According to ωB97M-V/SMD//B3LYP-D4, the second transition state in the aqueous cleavage of the Sn-O bond of Sn(OH)3-OSn(OH)2CH3 (a cluster model of a tin-oxo resist) by H2O2 (keeping its O-O bond) (3 further explicit waters, etchant at 1 mol/L, a path on which the metal first binds the new group; at this point: H transfer) has a WBI(Sn–O_leaving) of 0.38, an intrinsic atomic orbital partial charge on the central tin atom of 1.93 e and an IAO atomic charge on the departing O atom of -0.86 e.